With DFT-PBEsol, we obtain for a Mn substitutional on W (MnW) (site 2 of 2) in NbW₂Mo₂C₅ (#156) (1 of 8 replaced) a density of electronic states g(E) within roughly 0.4 eV on either side of the Fermi level of 0.297 states/eV per atom.
Calculations on As substituting for S (site 4 of 4) in WMoS2Te2 (Pm) (25% As) with rVV10 (remark: doubtful: the average over energy may be far from the value at the Fermi level itself, and can even change the other way) yield a density of electronic states g(E) within roughly 0.4 eV on either side of the Fermi level of 0.353 states/eV per atom.
With r²SCAN+SOC, we obtain for a neutral interstitial B atom (Bᵢ) in Mg₃ZnIn₂ (#189) (periodic cell with 36 atoms) a density of electronic states g(E) within roughly 0.4 eV on either side of the Fermi level of 0.367 states/eV per atom.
Calculations on AgSb₂AlTe₅ (#156) with rev-vdW-DF2 yield a density of electronic states g(E) within roughly 0.4 eV on either side of the Fermi level of 0.263 states/eV per atom.
Calculations on a Zr substitutional on La (ZrLa) in LaB₆ (#221) (1 of 8 replaced) with DFT (r2SCAN) yield a density of electronic states g(E) within roughly 0.4 eV on either side of the Fermi level of 0.130 states/eV per atom.
Calculations on Co₄Ni₂PtCu₅ (#25) with DFT (r2SCAN) yield a density of electronic states g(E) within roughly 0.4 eV on either side of the Fermi level of 0.767 states/eV per atom, a near-E_F spin polarization of -56.88 % and a maximum atom-resolved spin moment of 2.013 μB.
Calculations on 312 MAX phase Ti₃C₂Ge with LAK yield a density of electronic states g(E) within roughly 0.4 eV on either side of the Fermi level of 0.301 states/eV per atom.
With DFT (LDA), we obtain for Pd₃PtGeSi₃ (#6) a density of electronic states g(E) within roughly 0.4 eV on either side of the Fermi level of 0.264 states/eV per atom.
Calculations on HfWN₂ (#174) with DFT-PBEsol yield a density of electronic states g(E) within roughly 0.4 eV on either side of the Fermi level of 0.128 states/eV per atom.
With DFT-PBEsol, we obtain for Ta substituting for Zr in rock-salt ZrC (Fm-3m) (1 in 16) a density of electronic states g(E) within roughly 0.4 eV on either side of the Fermi level of 0.171 states/eV per atom.
Calculations on zincblende SnGe with SCAN (remark: doubtful) yield a density of electronic states g(E) within roughly 0.4 eV on either side of the Fermi level of 0.060 states/eV per atom.
With DFT-PBE, we obtain for Ta₂HfC₃ (#139) (remark: doubtful) a density of electronic states g(E) within roughly 0.4 eV on either side of the Fermi level of 0.288 states/eV per atom.
With DFT-PBEsol, we obtain for neutral Fe on the Al site (FeAl) in Co₂FeAl (#225) (periodic cell with 32 atoms) a density of electronic states g(E) within roughly 0.4 eV on either side of the Fermi level of 0.471 states/eV per atom, a total spin magnetic moment of the cell of 44.05 μB and a maximum atom-resolved spin moment of 2.741 μB.
Calculations on a Ga substitutional on Si (GaSi) (next to 1 C) in GeSi₃C₃Sn (#156) (1 of 12 replaced) with PBE+D3 yield a density of electronic states g(E) within roughly 0.4 eV on either side of the Fermi level of 0.126 states/eV per atom.
Calculations on RhCoAl2 (P4/mmm) with DFT-PBEsol yield a density of electronic states g(E) within roughly 0.4 eV on either side of the Fermi level of 0.372 states/eV per atom, a near-E_F spin polarization of 10.62 % and a maximum atom-resolved spin moment of 0.223 μB.
With DFT (r2SCAN), we obtain for a Ga substitutional on Zn (GaZn) in CuZnO₂ (#115) (+1% equibiaxial strain parallel to (001), Ga doping level 25%) a density of electronic states g(E) within roughly 0.4 eV on either side of the Fermi level of 0.515 states/eV per atom.